Computed values

1. AlAsGa3P3 in Amm2, orthorhombic: GFN1-xTB (tight binding) energy of mixing ΔE_mix (reference states: Ga4P3As and Al4P3As, both in space group Amm2) -31.80 meV/atom